Computed values

HfThN2 [R-3m, rhombohedral]; r2SCAN; bulk modulus: 217 GPa
Pb2Sb3O9Br [P-3, trigonal]; r2SCAN+rVV10; bulk modulus: 50 GPa
Mn2SrBaO5 [Pbam, orthorhombic]; r2SCAN+U; bulk modulus: 120 GPa
ScYSi [I4/mmm, tetragonal]; r2SCAN; bulk modulus: 77 GPa
Nb2PbS4 [R-3m, rhombohedral]; r2SCAN+rVV10; bulk modulus: 60 GPa
Hf3MgO [Pm-3m, cubic]; r2SCAN+rVV10; bulk modulus: 134 GPa
Re5WZr3 [R-3m, rhombohedral]; r2SCAN; bulk modulus: 258 GPa
copper(I) antimonide [P-3, trigonal]; r2SCAN; bulk modulus: 96 GPa